Calculated properties

At the GGA-PBEsol level, Cd substituting for Al in ZnAlAsS (space group R3m) (1 in 16) (remark: doubtful) shows a cell spin magnetic moment of 0.421 Bohr magnetons and a largest on-site spin moment of 0.037 Bohr magnetons.
At the r2SCAN meta-GGA level, Li at the Fe position (8-fold site) in xifengite (Fe₅Si₃) (doped with 5% lithium) shows an electronic DOS in a window of about ±0.4 eV centered on the Fermi energy of 0.648 states/eV per atom, a DOS spin polarization near E_F of -54.40 %, a cell spin magnetic moment of 32.52 Bohr magnetons and a largest on-site spin moment of 2.142 Bohr magnetons.